Calculated properties

Task: estimate the HSE06 on r2SCAN geometries result for a Zn atom (bonded to 5 O at 1.94 to 2.33 Å) in amorphous InGaZnO4 (defect-free, quenched sample 1) (remark: such values missed their lab check; a learned potential made the glass).
Answer: ⁶⁷Zn quadrupole coupling C_Q (eQV_zz/h) -18.6 MHz